Calculated properties

crystal; space group; system; functional; remark; result
GaBPSb; P3m1; -; PBE; -; me* 0.42 m_0
RhPtAl2; P4/mmm; -; PET-OMat-S (machine-learned potential); -; mean atomic volume 14.1 Å^3/atom
fcc aluminium; -; +0.75% biaxial strain in the (001) plane; r²SCAN; doubtful: the k-mesh, or the interpolation on it, may be too coarse; "E_strained − E_unstrained 1.204 meV atom⁻¹; mean biaxial stress (tension positive) 1.554 GPa"
ZrTaAl2; P4/mmm; -; r²SCAN; -; heat of formation -0.36 eV atom⁻¹